DFT results

* Pb₅SnTe₆ [C2/m]: WC (remark: doubtful) conduction-band effective mass 0.13 m_0
* LiH3O2 [C2/m]: r²SCAN+D3(BJ) conduction-band effective mass 0.55 m_0
* Na₂AgCl₃ [I4/mmm]: N12-SX conduction-band effective mass 0.40 m_0
* ZrSSe [P2/m]: rVV10 conduction-band effective mass 0.46 m_0